Calculated properties

At the transition-state theory on RPBE//r²SCAN+rVV10 level, the etch step H2O2(g) → H2O (near the surface, with no covalent bond to it) + O (on the site's own Si and its neighbour Si), with the surface's Si-Si parted (the first reaction of H2O2 near the Si-Si back bond of (*Si)(*SiH)SiF2; once the site has reacted with 1 HF) on (110)-oriented silicon in which every top surface atom carries one H atom (1.25 nm² supercell) (remark: r2SCAN+rVV10 missed its lab check on barriers; another bond may react more easily) shows a log10 of the reaction rate per free site in s⁻¹ from the gas phase at 1 Torr and 25 °C of -6.3, a log10 of the reaction rate per free site in s⁻¹ from the gas phase at 1 Torr and 250 °C of -2.9 and a log10 of the reaction rate per free site in s⁻¹ from the gas phase at 1 Torr and 600 °C of -0.9.
According to transition-state theory on HSE06-D3(BJ)//r²SCAN+rVV10, the reaction Ga(CH3)3(g) + H* → Ga(CH3)2* + CH4(g) (exchange with a surface group; the molecule's C atom bonds to the surface group's H atom, and the rest of the molecule stays on the surface) at a surface N adatom on H-passivated InN(0001) (2×2) surface with N adatoms (surface cell area 1.30 nm²) (remark: not checked against measurements) has a log10 of the reaction rate per free site in s⁻¹ from the gas at 1 Torr and 550 °C of 4.0, a log10 of the reaction rate per free site in s⁻¹ from the gas at 1 Torr and 700 °C of 3.6, a log10 of the rate constant in s⁻¹ from an intermediate at 400 °C of -0.1, a log10 of the rate constant in s⁻¹ from an intermediate at 550 °C of 2.4 and a log10 of the rate constant in s⁻¹ from an intermediate at 700 °C of 4.1.
At the transition-state theory on RPBE//r²SCAN+rVV10 level, the etch step (*Ge)(*GeH)2Ge(NH2) + HF(g) → (*Ge)(*GeH)GeF(NH2) + *GeH2 (HF breaking the Ge-Ge chain bond) on (110)-oriented germanium in which every top surface atom carries one H atom (1.36 nm² supercell) (remark: r2SCAN+rVV10 missed its lab check on barriers) shows a log10 of the reaction rate per free site in s⁻¹ from the gas phase at 1 Torr and 25 °C of -29.8, a log10 of the reaction rate per free site in s⁻¹ from the gas phase at 1 Torr and 250 °C of -15.9, a log10 of the reaction rate per free site in s⁻¹ from the gas phase at 1 Torr and 600 °C of -8.4, a log10 of the rate constant in s⁻¹ for reaction from the adsorbed state at 25 °C of -25.8, a log10 of the rate constant in s⁻¹ for reaction from the adsorbed state at 250 °C of -9.3 and a log10 of the rate constant in s⁻¹ for reaction from the adsorbed state at 600 °C of -0.5.
According to transition-state theory on HSE06-D3(BJ)//r²SCAN+rVV10 with a CCSD(T) cluster correction, the reaction Ge-O-H* + AlMe3 → Ge-O-AlMe2* + CH4 (next cycle's ligand exchange; following O-H* + GeCl4 → O-GeCl3* + HCl and then O-GeCl3* + H2O → O-GeCl2(OH)* + HCl and then O-GeCl2(OH)* + H2O → O-GeCl(OH)2* + HCl and then O-GeCl(OH)2* + H2O → O-Ge(OH)3* + HCl; the grafted Ge is bonded to one O of the surface) on SiO2(101) (α-cristobalite, 4.9 single silanols/nm²) (1.63 nm² surface cell) (remark: r2SCAN+rVV10 missed its lab check on barriers) has a log10 of the reaction rate per free site (s⁻¹) from the gas phase at 1 Torr and 400 °C of 4.4, a log10 of the rate constant (s⁻¹) for reaction from the adsorbed state at 100 °C of 5.4, a log10 of the rate constant (s⁻¹) for reaction from the adsorbed state at 200 °C of 7.0, a log10 of the rate constant (s⁻¹) for reaction from the adsorbed state at 300 °C of 8.1 and a log10 of the rate constant (s⁻¹) for reaction from the adsorbed state at 400 °C of 8.9.
At the transition-state theory on RPBE//r²SCAN+rVV10 level, the etch step CH3F(g) → CH3 (on 1 O) + F (on 1 Al), with the surface's O-Al and O-Al formed, and O-Al parted (CH3F breaking its C-F bond) on clean amorphous Al2O3 surface (1.11 nm² supercell) (remark: not checked against measurements; one patch of a glass that a learned potential made) shows a log10 of the reaction rate per free site in s⁻¹ from the gas phase at 1 Torr and 250 °C of -4.8, a log10 of the reaction rate per free site in s⁻¹ from the gas phase at 1 Torr and 600 °C of -1.8, a log10 of the rate constant in s⁻¹ for reaction from the adsorbed state at 25 °C of -4.7, a log10 of the rate constant in s⁻¹ for reaction from the adsorbed state at 250 °C of 2.6 and a log10 of the rate constant in s⁻¹ for reaction from the adsorbed state at 600 °C of 6.6.
At the transition-state theory on RPBE//r²SCAN+rVV10 level, the etch step (*C)2(*CH)CH + HF(g) → (*C)(*CH)CHF + *CH (HF breaking the C-C back bond) on diamond(100)-(2×1), with one H on each dimer atom (1.01 nm² cell) (remark: r2SCAN+rVV10 missed its lab check on barriers) shows a log10 of the reaction rate per free site in s⁻¹ from the gas phase at 1 Torr and 25 °C of -75.4, a log10 of the reaction rate per free site in s⁻¹ from the gas phase at 1 Torr and 250 °C of -41.8 and a log10 of the reaction rate per free site in s⁻¹ from the gas phase at 1 Torr and 600 °C of -24.0.
According to transition-state theory on ωB97M-V//r²SCAN+rVV10, the reaction Si2H6(g) → SiH3* + SiH3* (dissociative adsorption) at two atoms of one trimer (bare As and bare As) on bare (111)B face of GaAs reconstructed with 2×2 periodicity (surface cell area 1.66 nm²) (remark: r2SCAN+rVV10 missed its lab check on barriers) has a log10 of the reaction rate per free site in s⁻¹ from the gas at 1 Torr and 400 °C of -11.9, a log10 of the reaction rate per free site in s⁻¹ from the gas at 1 Torr and 550 °C of -9.2, a log10 of the reaction rate per free site in s⁻¹ from the gas at 1 Torr and 700 °C of -7.4, a log10 of the rate constant in s⁻¹ from the adsorbed state at 400 °C of -5.0, a log10 of the rate constant in s⁻¹ from the adsorbed state at 550 °C of -1.8 and a log10 of the rate constant in s⁻¹ from the adsorbed state at 700 °C of 0.5.
According to transition-state theory on HSE06-D3(BJ)//r²SCAN+rVV10 with a CCSD(T) cluster correction, the reaction N-SiH2(NMe2)* + NH3 → N-SiH2(NH2)* + HNMe2 (co-reactant's ligand exchange; following N-H* + SiH2(NMe2)2 → N-SiH2(NMe2)* + HNMe2; the grafted Si is bonded to one NH of the surface) on β-Si3N4(0001) with respective NH2 and NH surface densities of 6.0 and 6.0 nm⁻² (1.50 nm² surface cell) (remark: r2SCAN+rVV10 missed its lab check on barriers) has a log10 of the reaction rate per free site (s⁻¹) from the gas phase at 1 Torr and 100 °C of -15.1, a log10 of the reaction rate per free site (s⁻¹) from the gas phase at 1 Torr and 200 °C of -11.4, a log10 of the reaction rate per free site (s⁻¹) from the gas phase at 1 Torr and 300 °C of -9.0, a log10 of the reaction rate per free site (s⁻¹) from the gas phase at 1 Torr and 400 °C of -7.3, a log10 of the rate constant (s⁻¹) for reaction from the adsorbed state at 100 °C of -10.3 and a log10 of the rate constant (s⁻¹) for reaction from the adsorbed state at 200 °C of -6.1.
According to transition-state theory on rev-vdW-DF2//r²SCAN+rVV10, the etch step (*Ge)2(*SiH)Ge• + COF2(g) → (*Ge)2(*SiH)GeF + COF(g) (the dangling bond taking F from COF2) on Si0.5Ge0.5(100)-2×1 with one H saturating the dangling bond of each dimer atom (1.22 nm² supercell) (remark: r2SCAN+rVV10 missed its lab check on barriers; one random arrangement of the alloy; semilocal DFT tends to lower or remove radicals' barriers) has a log10 of the reaction rate per free site in s⁻¹ from the gas phase at 1 Torr and 25 °C of -11.3, a log10 of the reaction rate per free site in s⁻¹ from the gas phase at 1 Torr and 250 °C of -5.3, a log10 of the reaction rate per free site in s⁻¹ from the gas phase at 1 Torr and 600 °C of -1.8, a log10 of the rate constant in s⁻¹ for reaction from the adsorbed state at 25 °C of -3.8 and a log10 of the rate constant in s⁻¹ for reaction from the adsorbed state at 250 °C of 3.2.
According to transition-state theory on ωB97M-V//r²SCAN+rVV10, the ligand transfer F* + HCl → Cl* + HF, which hands Cl to the added Ga atom (originally bonded to 6 F) on GaF3(01-12) plus one GaF3 unit (surface unit cell of 2.01 nm²) (remark: r2SCAN+rVV10 missed its lab check on barriers; a barrierless path may exist; a surface atom is also pulled from its site; the saddle may be that of another motion) has a log10 of the reaction rate per free site (s⁻¹) from the gas at 1 Torr and 150 °C of 0.2, a log10 of the reaction rate per free site (s⁻¹) from the gas at 1 Torr and 250 °C of 0.6, a log10 of the reaction rate per free site (s⁻¹) from the gas at 1 Torr and 350 °C of 0.9, a log10 of the rate constant (s⁻¹) from the adsorbed state at 150 °C of 6.9, a log10 of the rate constant (s⁻¹) from the adsorbed state at 250 °C of 7.9 and a log10 of the rate constant (s⁻¹) from the adsorbed state at 350 °C of 8.5.
At the transition-state theory on r²SCAN+rVV10 level, the etch step (*Si)3CH + H(g) → (*Si)2CH2 + *Si• (H• breaking the C-Si back bond, from the C side) on (000-1) face of 4H-SiC with one hydrogen atom bonded to every surface carbon atom (0.98 nm² supercell) (remark: this method missed its lab check on barriers; a lower path may exist; on the hexagonally stacked one of this polytype's two terraces; semilocal DFT tends to lower or remove radicals' barriers) shows a log10 of the reaction rate per free site in s⁻¹ from the gas phase at 1 Torr and 25 °C of -12.8, a log10 of the reaction rate per free site in s⁻¹ from the gas phase at 1 Torr and 250 °C of -5.1 and a log10 of the reaction rate per free site in s⁻¹ from the gas phase at 1 Torr and 600 °C of -1.0.
According to transition-state theory on ωB97M-V//r²SCAN+rVV10, the reaction GeH4(g) + NH2* → NH(GeH3)* + H2(g) (exchange with a surface group; the two bonds swap partners) at a surface Al atom on H/AlN(0001), with the reaction site excluded from the H coverage (75% H coverage of the top-layer atoms, H bonded to a neighbouring Al, lateral cell area 1.00 nm²) (remark: not checked against measurements; a higher saddle may lie on the way; a lower path may exist; the surface rearranged as it relaxed) has a log10 of the reaction rate per free site in s⁻¹ from the gas at 1 Torr and 1100 °C of -6.5, a log10 of the reaction rate per free site in s⁻¹ from the gas at 1 Torr and 1350 °C of -4.8, a log10 of the reaction rate per free site in s⁻¹ from the gas at 1 Torr and 1600 °C of -3.6, a log10 of the rate constant in s⁻¹ from the adsorbed state at 1100 °C of -0.7, a log10 of the rate constant in s⁻¹ from the adsorbed state at 1350 °C of 1.3 and a log10 of the rate constant in s⁻¹ from the adsorbed state at 1600 °C of 2.8.